Formula; Symmetry; Functional; Remark; Result
Ag2 Hf1 Na2 Se4; C2/m, monoclinic; HSE06; -; "calculated smallest direct band-gap energy Eg,dir 1.12 eV; calculated energy gap including spin-orbit interaction 1.10 eV; calculated lowest direct bandgap including spin-orbit interaction 1.10 eV"
Na2 Np1 O4 Sr1; P2/m, monoclinic; HSE06; -; calculated smallest direct band-gap energy Eg,dir 3.17 eV
B2 K1 O6 Ta1; Pmn2_1, orthorhombic; GW (G0W0 from r2SCAN); -; "calculated smallest direct band-gap energy Eg,dir 6.72 eV; quasiparticle weight at the valence band maximum 0.77; QP weight at the CBM 0.82; calculated energy gap including spin-orbit interaction 6.31 eV; calculated lowest direct bandgap including spin-orbit interaction 6.66 eV"
C12H8AgAsF6N4S; P-1, triclinic; r2SCAN+rVV10; -; calculated smallest direct band-gap energy Eg,dir 1.64 eV
Ba1 F1 Mg1 Sb1; P4/nmm, tetragonal; HSE06; -; "calculated smallest direct band-gap energy Eg,dir 1.75 eV; calculated energy gap including spin-orbit interaction 1.53 eV; calculated lowest direct bandgap including spin-orbit interaction 1.53 eV"
Cl1 La1 Po1; P4/nmm, tetragonal; HSE06; -; "calculated smallest direct band-gap energy Eg,dir 0.93 eV; calculated energy gap including spin-orbit interaction 0.12 eV; calculated lowest direct bandgap including spin-orbit interaction 0.12 eV"
Ba3ZnOs2O9; P63/mmc; HSE06; -; calculated smallest direct band-gap energy Eg,dir 2.54 eV
F6 Fr1 Ga1 Mn1; Imma, orthorhombic; HSE06; -; "calculated smallest direct band-gap energy Eg,dir 4.51 eV; calculated energy gap including spin-orbit interaction 4.46 eV"
C8H12N2O4S2Zn; P2_1, monoclinic; HSE06; -; "calculated smallest direct band-gap energy Eg,dir 5.42 eV; calculated energy gap including spin-orbit interaction 5.39 eV"
C1 Cs1 Np1 O5; P6_3/mmc, hexagonal; HSE06; -; calculated smallest direct band-gap energy Eg,dir 4.12 eV
As1 Br1 Ca1 Sr1; R3m, rhombohedral; HSE06; -; "calculated smallest direct band-gap energy Eg,dir 2.18 eV; calculated energy gap including spin-orbit interaction 2.02 eV"
B1 N4 P1 Si1; R3, rhombohedral; HSE06; -; "calculated smallest direct band-gap energy Eg,dir 6.08 eV; calculated energy gap including spin-orbit interaction 5.63 eV"
F3 Ni1 O1; P-1, triclinic; HSE06; -; calculated smallest direct band-gap energy Eg,dir 2.33 eV
Er1 K3 O6 Y2; C2/m, monoclinic; HSE06; 4f levels left out; calculated smallest direct band-gap energy Eg,dir 5.74 eV
Tutton salt K2Ni(SO4)2·6H2O; -; HSE06; -; calculated smallest direct band-gap energy Eg,dir 6.47 eV
Cr1 Rb2 S4 V1; C2/c, monoclinic; HSE06; -; calculated smallest direct band-gap energy Eg,dir 1.74 eV